We ran PBEsol + harmonic transition-state theory on rescaled r2SCAN geometries and vibrations on I hopping between interstitial positions in trinickel silicide (Pm$\bar{3}$m) (resting configuration: I substitutes for Si and expels it, in 1 bar HI + 1 bar H$_{2}$, ideal dilute solution without compound formation) (remark: not checked against measurements; the lowest interstitial has a host atom off its site, which may take a high barrier to reach; the whole cell distorts with the interstitial, so it may depend much on the cell's size; the small cell strains the interstitial, raising its energy; the small cell strains the saddle, raising its energy; one saddle of the network is mostly a move of host atoms, with an assumed prefactor; a lower path may have been missed; reaching this path from the most stable site may cost more) and found that its log10 of the permeability in atoms/(m s) (100 °C) is -110.7, its log10 of the permeability in atoms/(m s) (400 °C) is -53.9 and its log10 of the permeability in atoms/(m s) (800 °C) is -27.5.
When I migration by the interstitial mechanism in OsAl (Pm-3m) (at rest I takes a site of Al and pushes that atom out, under 1 bar each of HI and H2, as if the solution stayed dilute and no compound formed) is calculated with PBEsol + harmonic transition-state theory on rescaled r2SCAN geometries and vibrations (remark: not checked against measurements; the lowest interstitial has a host atom off its site, which may take a high barrier to reach; the small cell strains the interstitial, raising its energy; the small cell strains the saddle, raising its energy; one saddle of the network is mostly a move of host atoms, with an assumed prefactor; reaching this path from the most stable site may cost more), the log10 of the permeability in atoms/(m s) (100 °C) is -132.3, the log10 of the permeability in atoms/(m s) (400 °C) is -66.0 and the log10 of the permeability in atoms/(m s) (800 °C) is -35.2.
When P hopping between interstitial positions in titanium trialuminide (I4/mmm) (kick-out path with P replacing lattice Al, fastest axis [001], PH$_{3}$ and H$_{2}$ partial pressures of 1 bar each, dilute limit, compound formation neglected) is calculated with RPBE + harmonic transition-state theory on rescaled r2SCAN geometries and vibrations (remark: not checked against measurements), the log10 of the permeability in atoms/(m s) (100 °C) is -13.6, the log10 of the permeability in atoms/(m s) (400 °C) is 3.0 and the log10 of the permeability in atoms/(m s) (800 °C) is 10.9.
We ran r2SCAN + harmonic transition-state theory on P migration by the interstitial mechanism in Ni3Al (Pm-3m) (on the way P takes a site of Ni and pushes that atom out, under 1 bar of P2, as if the solution stayed dilute and no compound formed) (remark: not checked against measurements; run without spin, though r2SCAN would give the crystal moments) and found that its log10 of the permeability in atoms/(m s) (400 °C) is 8.4 and its log10 of the permeability in atoms/(m s) (800 °C) is 11.9.
When He migration by the interstitial mechanism in Ni2Si (Pnma) (in the fastest direction, along [010], under 1 bar of He, as if the solution stayed dilute and no compound formed) is calculated with r2SCAN + harmonic transition-state theory (remark: not checked against measurements; an unconverged hop may be higher), the log10 of the permeability in atoms/(m s) (100 °C) is -54.4, the log10 of the permeability in atoms/(m s) (400 °C) is -23.0 and the log10 of the permeability in atoms/(m s) (800 °C) is -8.4.
When Cl migration by the interstitial mechanism in Mo3Si (Pm-3n) (under 1 bar each of HCl and H2, as if the solution stayed dilute and no compound formed) is calculated with PBEsol + harmonic transition-state theory on rescaled r2SCAN geometries and vibrations (remark: not checked against measurements; one hop wasn't confirmed by a DFT saddle, so a barrier may be higher), the log10 of the permeability in atoms/(m s) (100 °C) is -95.2, the log10 of the permeability in atoms/(m s) (400 °C) is -45.4 and the log10 of the permeability in atoms/(m s) (800 °C) is -22.2.
When H migration by the interstitial mechanism in NbB2 (P6/mmm) (no tunneling, in the fastest direction, within the (001) plane, under 1 bar of H2, as if the solution stayed dilute and no compound formed) is calculated with r2SCAN + harmonic transition-state theory (remark: not checked against measurements; the real crystal is probably full of vacancies, unlike this ideal one), the log10 of the permeability in atoms/(m s) (100 °C) is -18.8, the log10 of the permeability in atoms/(m s) (400 °C) is -2.0 and the log10 of the permeability in atoms/(m s) (800 °C) is 5.8.
We ran RPBE + harmonic transition-state theory on rescaled r2SCAN geometries and vibrations on P migration by the interstitial mechanism in MoSi2 (I4/mmm) (on the way P takes a site of Si and pushes that atom out, in the fastest direction, along [001], under 1 bar of P2, as if the solution stayed dilute and no compound formed) (remark: not checked against measurements) and found that its log10 of the permeability in atoms/(m s) (100 °C) is -62.6, its log10 of the permeability in atoms/(m s) (400 °C) is -26.5 and its log10 of the permeability in atoms/(m s) (800 °C) is -9.7.
When Cl hopping between interstitial positions in hafnium monocarbide (Fm$\bar{3}$m) (resting configuration: Cl substitutes for C and expels it, in 1 bar HCl + 1 bar H$_{2}$, ideal dilute solution without compound formation) is calculated with RPBE + harmonic transition-state theory on rescaled r2SCAN geometries and vibrations (remark: not checked against measurements; a lower path may have been missed), the log10 of the permeability in atoms/(m s) (100 °C) is -124.8, the log10 of the permeability in atoms/(m s) (400 °C) is -61.7 and the log10 of the permeability in atoms/(m s) (800 °C) is -32.3.
When P hopping between interstitial positions in niobium trialuminide (I4/mmm) (1 bar P2 atmosphere, fastest transport direction, lying in the (001) plane, ideal dilute solution assumed, compound formation excluded) is calculated with r2SCAN+rVV10 + harmonic transition-state theory on rescaled r2SCAN geometries and vibrations (remark: not checked against measurements), the log10 of the permeability in atoms/(m s) (100 °C) is -33.2, the log10 of the permeability in atoms/(m s) (400 °C) is -10.5 and the log10 of the permeability in atoms/(m s) (800 °C) is 0.2.
When P hopping between interstitial positions in nickel monosilicide (Pnma) (P on the Si site with that atom kicked out in the ground state, along the fastest diffusion direction, [010], PH$_{3}$ and H$_{2}$ at 1 bar each, assuming a dilute solution and no compound formation) is calculated with RPBE + harmonic transition-state theory on rescaled r2SCAN geometries and vibrations (remark: not checked against measurements; the lowest interstitial has a host atom off its site, which may take a high barrier to reach; in the undisturbed crystal it would dissolve less, bind to vacancies much more strongly and perhaps move faster; one saddle of the network is mostly a move of host atoms, with an assumed prefactor; reaching this path from the most stable site may cost more), the log10 of the permeability in atoms/(m s) (100 °C) is -32.6, the log10 of the permeability in atoms/(m s) (400 °C) is -8.0 and the log10 of the permeability in atoms/(m s) (800 °C) is 3.7.
When N hopping between interstitial positions in niobium monocarbide (Fm$\bar{3}$m) (p(N$_{2}$) = 1 bar, dilute-solution approximation, compound formation neglected) is calculated with PBEsol + harmonic transition-state theory on rescaled r2SCAN geometries and vibrations (remark: not checked against measurements; the defect's cell may have distorted, which slightly raises its energy; the barrier differs much at the rougher settings that chose the path), the log10 of the permeability in atoms/(m s) (100 °C) is -44.1, the log10 of the permeability in atoms/(m s) (400 °C) is -16.4 and the log10 of the permeability in atoms/(m s) (800 °C) is -3.4.